Simulation summary

* the gas-phase dissociative ionization e⁻ + ZnCl2(NHMe2) → ZnCl2⁺ + HNMe2 + 2 e⁻: CCSD(T)//ωB97X-D3(BJ) (remark: not checked against measurements) thermochemical threshold energy at 0 K 12.92 eV
* the gas-phase ion-pair formation e⁻ + Pt(CO)3(PMe3) → Pt(CO)3⁻ + PMe3⁺ + e⁻: B2GP-PLYP-D3(BJ)//ωB97X-D3(BJ) (remark: not checked against measurements) thermochemical threshold energy at 0 K 7.80 eV
* gas-phase dissociative ionization e⁻ + Cr(CO)4(CNMe) → Cr(CO)4⁺ + CNMe + 2 e⁻, CNMe: methyl isocyanide: ωB97M-V//ωB97X-D3(BJ) (remark: far from the other functionals; a ground state's spin is unsure) thermochemical threshold energy at 0 K 7.98 eV
* the gas-phase ion-pair formation e⁻ + SeMe(OSiMe3) → SeMe⁻ + OSiMe3⁺ (rearranged) + e⁻: B2GP-PLYP-D3(BJ)//ωB97X-D3(BJ) (remark: not checked against measurements) thermochemical threshold energy at 0 K 7.08 eV
* gas-phase dissociative ionization e⁻ + MgH(NEt2) → MgH + NEt2⁺ (rearranged) + 2 e⁻: CCSD(T)//ωB97X-D3(BJ) (remark: not checked against measurements) thermochemical threshold energy at 0 K 8.28 eV
* gas-phase dissociative electron attachment e⁻ + As(NH2)(NHtBu)2 → As(NHtBu)2⁻ + NH2: r2SCAN-D4//ωB97X-D3(BJ) (remark: not checked against measurements) thermochemical threshold energy at 0 K 1.95 eV
* the gas-phase dissociative electron attachment e⁻ + TaCl3(OMe) → TaCl3 + OCH3⁻: CCSD(T)//ωB97X-D3(BJ) (remark: not checked against measurements; a ground state's spin is unsure) thermochemical threshold energy at 0 K 2.98 eV
* gas-phase ion-pair formation e⁻ + SiH(NMe2)3 → Si(NMe2)3⁺ + H⁻ + e⁻: CCSD(T)//ωB97X-D3(BJ) (remark: not checked against measurements) thermochemical threshold energy at 0 K 8.12 eV
* gas-phase dissociative ionization e⁻ + Mg(NHMe)(NEtMe) → Mg(NHMe) + NEtMe⁺ (rearranged) + 2 e⁻: r2SCAN-D4//ωB97X-D3(BJ) (remark: not checked against measurements) thermochemical threshold energy at 0 K 8.03 eV
* the gas-phase dissociative ionization e⁻ + HfI(NMe2)3 → HfI(NMe2)2 + NMe2⁺ (rearranged) + 2 e⁻: ωB97M-V//ωB97X-D3(BJ) (remark: not checked against measurements) thermochemical threshold energy at 0 K 10.05 eV
* gas-phase dissociative ionization e⁻ + Ti(NMe2)3(SMe) → Ti(NMe2)2(SMe) + NMe2⁺ (rearranged) + 2 e⁻: B2GP-PLYP-D3(BJ)//ωB97X-D3(BJ) (remark: not checked against measurements) thermochemical threshold energy at 0 K 9.43 eV
* gas-phase dissociative electron attachment e⁻ + Sc(NMe2)2(OH) → Sc(NMe2)(OH)⁻ + NMe2: PBE0-D3(BJ)//ωB97X-D3(BJ) (remark: not checked against measurements) thermochemical threshold energy at 0 K 3.01 eV
* gas-phase dissociative ionization e⁻ + InCl(NMe2) → InCl + NMe2⁺ (rearranged) + 2 e⁻: B2GP-PLYP-D3(BJ)//ωB97X-D3(BJ) (remark: not checked against measurements) thermochemical threshold energy at 0 K 6.26 eV
* gas-phase dissociative ionization e⁻ + W(vtms)(CO)4 → W(CO)4⁺ + SiMe3(vinyl) + 2 e⁻, vtms: vinyltrimethylsilane: ωB97M-V//ωB97X-D3(BJ) (remark: not checked against measurements; far from the other functionals) thermochemical threshold energy at 0 K 9.95 eV
* the gas-phase ion-pair formation e⁻ + NbCl4(NEtMe) → NbCl4⁻ + NEtMe⁺ (rearranged) + e⁻: ωB97M-V//ωB97X-D3(BJ) (remark: not checked against measurements) thermochemical threshold energy at 0 K 4.87 eV
* gas-phase ion-pair formation e⁻ + Hf(CF3)(NMe2)3 → Hf(NMe2)3⁺ + CF3⁻ + e⁻: PBE0-D3(BJ)//ωB97X-D3(BJ) (remark: not checked against measurements) thermochemical threshold energy at 0 K 7.30 eV